| crystal | space group | method | remark | result |
|---|---|---|---|---|
| Nb10Se3O | Amm2 | MACE-MPA-0 (machine-learned potential) | doubtful: it includes the strain energy of another functional's geometry | energy of mixing from Nb5O2 and Nb5Se2 in the I4/mmm structure 47.19 meV/atom |
| InGa3Al2N6 | P31m | DFT (LDA) | - | hole mass (harmonic mean over directions) 0.512 m_e |